Simulation summary

Calculations on BiPtS (space group P213) with BEEF-vdW yield a density of electronic states g(E) within roughly 0.4 eV on either side of the Fermi level of 0.451 states/eV per atom, a Hill-averaged shear modulus G_H of 28.03 GPa, a Hill-averaged Young's modulus of 75.69 GPa, a second-order elastic constant C11 of 128.8 GPa, a second-order elastic constant C12 of 62.03 GPa and a second-order elastic constant C44 of 24.93 GPa.

Calculations on AgCo2In4Ti4 (space group P2/m) with BEEF-vdW yield a density of electronic states g(E) within roughly 0.4 eV on either side of the Fermi level of 0.775 states/eV per atom.

Calculations on CGe3Sn8 (space group P3m1) (ε_biax = -1.5% in the (0001) plane) with PBEsol yield a density of electronic states g(E) within roughly 0.4 eV on either side of the Fermi level of 0.198 states/eV per atom, a total energy per atom referenced to zero strain of 4.423 meV per atom and a mean in-plane stress σ_∥ (positive = tensile) of -1.534 GPa.

With rev-vdW-DF2, we obtain for NbTe2 (space group P63/mmc) (ε_biax = -1% in the (0001) plane) a density of electronic states g(E) within roughly 0.4 eV on either side of the Fermi level of 0.662 states/eV per atom, a total energy per atom referenced to zero strain of 2.312 meV per atom and a mean in-plane stress σ_∥ (positive = tensile) of -1.316 GPa.

With MS-PBEl, we obtain for In2Al6N4Sb3As (space group Cm) a density of electronic states g(E) within roughly 0.4 eV on either side of the Fermi level of 0.152 states/eV per atom.

Calculations on Al2BN2P (space group P3m1) with HSE06 yield a density of electronic states g(E) within roughly 0.4 eV on either side of the Fermi level of 0.096 states/eV per atom.

Calculations on Pt2S3Te (space group P-1) (at 2 GPa) with HSE06 yield a density of electronic states g(E) within roughly 0.4 eV on either side of the Fermi level of 0.141 states/eV per atom.

Calculations on Ti2Co2SiGe (space group Pmc21) (Pmc21 order with 25% unlike pairs) with r2SCAN+rVV10 yield a density of electronic states g(E) within roughly 0.4 eV on either side of the Fermi level of 0.706 states/eV per atom.

Calculations on Hf3NbAl12 (space group Im-3m) (on the lattice of Ti3NbAl12) with OFR2 yield a density of electronic states g(E) within roughly 0.4 eV on either side of the Fermi level of 0.469 states/eV per atom.

With mBEEF, we obtain for Ti2NbMoS8 (space group Pmm2) a density of electronic states g(E) within roughly 0.4 eV on either side of the Fermi level of 0.334 states/eV per atom.

Calculations on HfMg4Sc6Zr (space group I4/mmm) (ε_biax = +2% in the (001) plane) with PBEsol yield a density of electronic states g(E) within roughly 0.4 eV on either side of the Fermi level of 1.135 states/eV per atom, a total energy per atom referenced to zero strain of 3.597 meV per atom and a mean in-plane stress σ_∥ (positive = tensile) of 1.291 GPa.

Calculations on FePdSe4 (space group P-1) with PBEsol yield a density of electronic states g(E) within roughly 0.4 eV on either side of the Fermi level of 0.637 states/eV per atom and a ΔE vs. P21/c order of 9.873 meV per atom.